DFT results

OH on the Si-terminated PtSi(011) surface (axes b < a < c) with a precoverage of 15.8 Si per nm², slab area 1.58 × 10⁻¹⁴ cm² per cell by rev-vdW-DF2 (remark: the surface itself rearranges; the layer rearranges into a lower form than its reference; the search may have missed a lower arrangement of the layer) => shortest O-Si distance (adsorbate O, surface Si) 1.66 angstrom, O–H bond length in the adsorbate 0.97 angstrom